Calculations on the band of the Si-Ge stretch of GeH3 bonded to Si (mixed with the motion of the slab's own bonds; one mode per cell) at the reacting site after the step GeH4(g) → GeH3* + H* (at the two atoms of one dimer (bare Si and bare Si)) on bare Si(001) slab with the (2×1) reconstruction (A_cell = 2.4 nm²) with rev-vdW-DF2 (remark: the product may have lower forms) yield an avg. bond length (stretching bonds) of 2.399 Å.
With DFT-PBEsol, we obtain for the band of the antisymmetric Si-C stretch of CH3 bonded to Si (mixed with the rock of CH3 bonded to Si; one mode per cell) at the reacting site after the step O-H* + SiMe3(NMe2) → O-SiMe3* + HNMe2 on hydroxylated bixbyite-type In2O3(111) (3.4 bridging OH nm⁻²) (A_cell = 1.8 nm²) (remark: the product may have lower forms) an avg. bond length (stretching bonds) of 1.875 Å.
Calculations on the band of the antisymmetric C-H stretch of CH3 bonded to Si (6 modes per cell) at the reacting site before the step O-SiMe3* + AlMe3 → O-AlMe2* + SiMe4 (earlier: SiMe3(NMe2) binds at O-H and loses NMe2 as HNMe2) on hydroxylated (101) face of α-cristobalite SiO2 with 4.9 OH nm⁻² present as single silanols (A_cell = 1.6 nm²) with r2SCAN+rVV10 yield an avg. bond length (stretching bonds) of 1.095 Å and a bond-projected interatomic force constant in Cartesian coordinates of 30.0 eV/Å².
Calculations on the band of the symmetric W-F stretch of F bonded to W (one mode per cell) at the reacting site after the step WF6 → WF5* + F* on Ru(0001) with hcp-site O at one-quarter-monolayer coverage in a (2×2) arrangement (A_cell = 1.0 nm²) with DFT-PBEsol (remark: the product may have lower forms) yield an avg. bond length (stretching bonds) of 1.837 Å.